Computed values

SevenNet-0+D3(BJ) (machine-learned potential) run on niobium arsenide in I41md, substitutional Pt on the As site (PtAs), site fraction 1/18 finished: substitution energy = 1.41 eV
EV93 run on CaCu2S2(11-20) surface in P-3m1, 15.4 Å thick finished: ionization energy = 3.54 eV
GAM run on Pt8Ni(100) surface in I4/mmm, 8.2 Å thick (remark: doubtful) finished: net magnetic moment = 0.41 μB/atom
r2SCAN+rVV10 run on alpha-osmium tetraphosphide in P21/c, neutral P vacancy (VP) (next to 2 Os and 2 P), 30-site supercell, μ_P at the P-rich limit finished: formation energy = 3.66 eV
r2SCAN+rVV10 run on β-indium monoselenide in P63/mmc, substitutional C on the In site (CIn), site fraction 1/16 (remark: doubtful: the moment doesn't fit the electron count, so bands are partly filled on this k-mesh) finished: net spin moment of the cell = 0.556 μB, largest spin moment on one atom = 0.103 μB
MACE-MPA-0 (machine-learned potential) run on CdZnHg2STe3 in Amm2 finished: transverse speed of sound in a polycrystal = 1.523 km/s, elastic Debye temperature = 159.5 K
HSE06 hybrid DFT run on Sc2Rh3Ga(10-10) surface in P-3m1, 7.6 Å thick (remark: doubtful: it includes the strain energy of another functional's geometry) finished: surface energy = 2.06 J/m2
HSE06 hybrid DFT run on Sr2CaSbBr3 in P4/mmm, neutral Ca vacancy (VCa), 28-atom supercell, referenced to the pure elements (remark: doubtful: it includes the strain energy of another functional's geometry) finished: formation energy = 4.64 eV
PET-MAD-S 1.6 (machine-learned potential) run on Pt2Cu in P3m1, neutral Pt-on-Cu antisite (PtCu) (next to 3 Cu and 9 Pt), 36-site supercell, μ_Pt at the Pt-rich limit finished: formation energy = -0.23 eV
PET-OMat-S (machine-learned potential) run on Sn14SiC in I-42m finished: longitudinal speed of sound in a polycrystal = 3.578 km/s, transverse speed of sound in a polycrystal = 2.020 km/s, elastic Debye temperature = 209.8 K
HSE12s run on Au2Pd3Sn2 in C2/m finished: density of states within about 0.4 eV of the Fermi level = 0.296 states/eV per atom
GAM run on rubidium difluoroiodate(100) surface in Pca21, 12.7 Å thick finished: ionization energy = 6.07 eV